Computed values

Task: estimate the LAK on r2SCAN geometries result for a Ga atom (neighbours O at 1.84, 1.87 and 1.87 Å; nearest metal Zn at 2.56 Å; 2.09 Å from the defect) with the most spin in its sphere at an O vacancy (charge +1; the missing O was bonded to 2 Ga and 2 Zn; nearest metals Zn at 1.8 Å, Ga at 2.1 Å, Ga at 2.4 Å, Zn at 2.6 Å and Ga at 3.1 Å) in low-density amorphous structure of InGaZnO4 at 5.53 grams per cubic centimetre (remark: not checked against measurements; a learned potential made the glass; the isotropic part lacks core polarization; this form is never the stable one in HSE06).
Answer: isotropic ⁶⁹Ga hyperfine coupling 1423 MHz, principal ⁶⁹Ga hyperfine value (smallest in size) 1350 MHz, principal ⁶⁹Ga hyperfine value (middle in size) 1351 MHz and principal ⁶⁹Ga hyperfine value (largest in size) 1569 MHz

Q: What does ωB97M-V//ωB97X-D3(BJ) give for the gas-phase reaction Si(CH3)3(NHSi(CH3)3) + cyclo[OSiH2OSiH2] → Si(CH3)3(NHSiH2OSiH2OSi(CH3)3) (second reactant: a molecular model of a siloxane ring of two Si; surface modeled: silica) (remark: not checked against measurements)?
A: The activation enthalpy at 298 K (from separated reactants, singlet path) is 39.1 kJ/mol.

Task: estimate the DD-r2SCAN result for the point defect Fe_Ga in beta-Ga2O3 [C2/m] (on the Ga site with 6 O neighbours at a mean 2.00 Å, net spin 5 μB at charge 0 and 4 μB at charge -1) (remark: this level is far from its measurements).
Answer: mass-weighted displacement ΔQ between the charge states (0/-1) 1.45 amu^½ Å and largest displacement of an atom between the charge states (0/-1) 0.14 Å

Task: estimate the HSE06 hybrid DFT result for Hf on Si's site next to a vacancy of O in alpha-quartz SiO2 [P3221] (net spin 0 μB at charge 0 and 1 μB at charge -1) (remark: the same atoms are lower as another defect).
Answer: mass-weighted displacement ΔQ between the charge states (0/-1) 2.25 amu^½ Å and largest displacement of an atom between the charge states (0/-1) 0.19 Å